BeCu2Cl4 in I-42m / M06-SX / hole eff. mass (directional harmonic avg.): 1.649 mₑ
LuAlF6 in Fm-3m / PBEsol+D3(BJ) (remark: doubtful) / hole eff. mass (directional harmonic avg.): 4.259 mₑ
K5LiSb2 in R-3m / r²SCAN+D3(BJ)-ATM+SOC / hole eff. mass (directional harmonic avg.): 1.133 mₑ
zirconium sulfide (ZrS2) in R-3m, two-dimensional structure, number of layers: 1 / DFT-LDA / hole eff. mass (directional harmonic avg.): 0.233 mₑ
BaSrSbCl in R3m / rMS-RPBEl / hole eff. mass (directional harmonic avg.): 0.669 mₑ
Th2NSbO in I-4m2 / r²SCAN / hole eff. mass (directional harmonic avg.): 0.313 mₑ
Hf3PtSe8 in C2/m / N12 / hole eff. mass (directional harmonic avg.): 0.359 mₑ
cadmium zinc telluride (CdZn2Te3) in Cmc21 / r²SCAN / hole eff. mass (directional harmonic avg.): 0.268 mₑ
Ba4SrAu2O8 in I4/mmm / r²SCAN / hole eff. mass (directional harmonic avg.): 1.992 mₑ
cesium strontium manganese bromide (Cs2SrMnBr6) in P-3m1 / r²SCAN+rVV10 (remark: doubtful) / hole eff. mass (directional harmonic avg.): 1.929 mₑ
K2SrZn2S4 in C2/m / GGA-PBEsol / hole eff. mass (directional harmonic avg.): 0.880 mₑ / Hill-averaged shear modulus GH: 14.39 GPa / isotropic Young's modulus in the Voigt–Reuss–Hill (VRH) scheme: 36.15 GPa / ν_VRH: 0.256 / longitudinal wave speed cL in a polycrystal: 3.725 km s⁻¹
indium titanium fluoride (In2TiF6) in C2/m / r²SCAN (remark: doubtful: it relaxed to a cell whose proportions differ from the given one's by over 8%) / hole eff. mass (directional harmonic avg.): 0.720 mₑ / Hill-averaged shear modulus GH: 5.87 GPa / isotropic Young's modulus in the Voigt–Reuss–Hill (VRH) scheme: 15.22 GPa / ν_VRH: 0.296 / longitudinal wave speed cL in a polycrystal: 2.248 km s⁻¹
InGa3Se3S in Pm, two-dimensional structure, 2-layer slab / r²SCAN+D3(BJ) / hole eff. mass (directional harmonic avg.): 2.960 mₑ
Ag2TeI4 in I4/m / r²SCAN (remark: doubtful) / hole eff. mass (directional harmonic avg.): 1.411 mₑ
LaScO2S in Cmcm / r²SCAN / hole eff. mass (directional harmonic avg.): 0.712 mₑ
GaSF in P3m1 / HSE06+D3 / hole eff. mass (directional harmonic avg.): 0.551 mₑ